Task: estimate the PBEsol result for Pb2HfSnO6 (space group No. 25) (in the Pb2TiSnO6 lattice).
Answer: effective mass of electrons 0.32 m0

Task: estimate the LDA (VWN) result for h-BN (biaxially strained by +2.4% in the (0001) plane).
Answer: effective mass of electrons 0.51 m0

Task: estimate the PBEsol result for Cs3BrI2 (space group No. 123).
Answer: effective mass of electrons 0.29 m0

Q: What does LDA give for AlPb2NbO6 (space group No. 25) (remark: doubtful)?
A: The effective mass of electrons is 0.77 m0.

Q: What does GLLB-SC give for YGa2Al3N6 (space group No. 156) (biaxially strained by +2% in the (11-20) plane)?
A: The effective mass of electrons is 0.26 m0.

Task: estimate the LDA+U result for karrooite (MgTi2O5) (remark: doubtful).
Answer: effective mass of electrons 2.22 m0

Q: What does PBEsol give for cubic antiperovskite Na3OCl (biaxially strained by +2% in the (111) plane)?
A: The effective mass of electrons is 0.35 m0.

Q: What does PBEsol give for Li8HfO6 (space group No. 148) (at 2.5 GPa) (remark: doubtful)?
A: The effective mass of electrons is 1.50 m0.

Q: What does LDA give for tetragonal BaTiO3 (space group P4mm) (-3% uniaxial strain along [001])?
A: The effective mass of electrons is 0.59 m0.
As measured, unstrained BaTiO3 (P4mm) has an electron mass of 6.5 m_e.

Task: estimate the PBEsol result for Sr2YSbO6 (space group No. 225).
Answer: effective mass of electrons 0.36 m0

Q: What does LDA give for YSc2In2N5 (space group P1)?
A: The effective mass of electrons is 0.47 m0.

Task: estimate the PBEsol result for ordered AlP0.5As0.5 (space group No. 156) (applied [0001]–[1-100] shear of +3.6%) (remark: doubtful).
Answer: effective mass of electrons 0.36 m0

Q: What does GLLB-SC give for ordered ZnS0.25Se0.5Te0.25 (space group No. 40)?
A: The effective mass of electrons is 0.13 m0.

Task: estimate the PBE+D3(BJ) result for Al3PAs2 (space group No. 156).
Answer: effective mass of electrons 0.32 m0

Q: What does LDA+SOC give for zinc blende GaP (space group No. 216)?
A: The effective mass of electrons is 0.31 m0.
Measurements on it find an electron mass of 0.35 m_e (298 K).

Q: What does PBE give for Pb3ZrTi2O9 (space group P4mm) (+2.25% biaxial strain in the (001) plane)?
A: The effective mass of electrons is 0.92 m0.

Task: estimate the PBEsol result for Na5Cl4Br (space group R-3m) (+2.4% biaxial strain in the (0001) plane, other dimensions held).
Answer: effective mass of electrons 0.38 m0

Task: estimate the LDA result for ordered Sn0.5Ge0.5Se0.25S0.5Te0.25 (space group No. 6) (uniaxial strain ∥ [001]: +0.8%).
Answer: effective mass of electrons 0.45 m0

Task: estimate the r2SCAN result for Ba4PbTi5O15 (space group P4/mmm) (-0.5% uniaxial strain along [110]).
Answer: effective mass of electrons 0.66 m0

Q: What does r2SCAN give for ordered Ga0.75Al0.25As0.75Sb0.25 (space group No. 8) (uniaxial strain ∥ [001]: +0.8%)?
A: The effective mass of electrons is 0.07 m0.

Task: estimate the mBJ result for PbCdSe2 (space group No. 8) (in the PbZnSe2 lattice).
Answer: effective mass of electrons 0.33 m0

Task: estimate the PBE result for MgCdS2 (space group R-3m) (+1.5% biaxial strain in the (0001) plane).
Answer: effective mass of electrons 0.29 m0

Task: estimate the PBEsol result for AgInSSe (space group No. 9) (in the AgGaSSe lattice).
Answer: effective mass of electrons 0.10 m0

Task: estimate the PBE+D3(BJ) result for α-quartz SiO2 (space group P3121).
Answer: effective mass of electrons 0.50 m0
Measurements on SiO2 (amorphous) find an electron mass of 0.5 m_e (film, tunnelling effective mass, thermally grown thin oxide, Fowler-Nordheim tunnelling).

Q: What does PBEsol give for YGaAl6N8 (space group No. 12)?
A: The effective mass of electrons is 0.52 m0.

Task: estimate the PBEsol result for Ag5BiS4 (space group No. 36).
Answer: effective mass of electrons 0.18 m0

Task: estimate the r2SCAN result for anatase TiO2 (space group I41/amd) (-1% biaxial strain in the (100) plane).
Answer: effective mass of electrons 0.61 m0
In the lab, unstrained TiO2 (anatase, I41/amd) shows an electron mass of 1 m_e (single crystal).

Task: estimate the PBE result for HfTiO4 (space group C2/m).
Answer: effective mass of electrons 3.17 m0

Q: What does AM05 give for Al2GaP2As (space group No. 8) (remark: doubtful)?
A: The effective mass of electrons is 0.22 m0.

Task: estimate the optB88-vdW result for 2H-MoTe2 (space group P63/mmc) (-0.75% biaxial strain in the (0001) plane).
Answer: effective mass of electrons 0.54 m0

Q: What does PBEsol give for HgGaAlO4 (space group No. 160) (applied [11-20]–[0001] shear of +1.5%) (remark: doubtful: the cells may differ in a second way, such as a distortion that only some of them made, so their differences needn't come from the stated change)?
A: The effective mass of electrons is 0.30 m0.

Task: estimate the PBEsol result for ordered Ge0.5Sn0.5TiO3 (space group No. 123) (remark: doubtful).
Answer: effective mass of electrons 0.62 m0